{"formula": "alpha-quartz silica", "sg": "P3_221, trigonal", "case": "P_O, charge 0, spin 1/2, about C1 symmetry, nucleus: O with 2 Si at 1.62 Å, 2.99 Å from the atom with the most spin", "xc": "DFT-HSE06", "local p-channel spin population (PAW-sphere projection) [electrons]": 0.014}
{"formula": "α-Al2O3", "sg": "R-3c", "case": "C on O's site next to a vacancy of O, charge +1, spin 1/2, about C1 symmetry, nucleus: O with 4 Al at 1.86 to 1.98 Å, 2.79 Å from the atom with the most spin", "xc": "DFT-HSE06", "local p-channel spin population (PAW-sphere projection) [electrons]": 0.023}
{"formula": "monoclinic hafnium oxide", "sg": "P2_1/c, monoclinic", "case": "Mo_i, charge -3, spin 1/2, about C1 symmetry, nucleus: O with 3 Hf at 2.01 to 2.14 Å, 3.1 Å from the atom with the most spin", "xc": "DFT-HSE06", "remark": "this charge is never the stable one", "local p-channel spin population (PAW-sphere projection) [electrons]": 0.025}
{"formula": "beta-silicon nitride", "sg": "P6_3/m, hexagonal", "case": "Au_Si, charge -2, spin 1/2, about C1 symmetry, nucleus: N with 2 Si at 1.65 Å and 1 Au at 2.06 Å, 2.06 Å from the atom with the most spin", "xc": "DFT-HSE06", "local p-channel spin population (PAW-sphere projection) [electrons]": 0.040}
{"formula": "InGaZnO4", "sg": "P2/m", "case": "Sn on Ga's site next to interstitial F, Ga and Zn ordered in rows, charge +1, spin 1/2, about Cs symmetry, nucleus: O with 2 Ga at 1.81 to 2.01 Å, with the most spin", "xc": "DFT-HSE06", "local p-channel spin population (PAW-sphere projection) [electrons]": 0.464}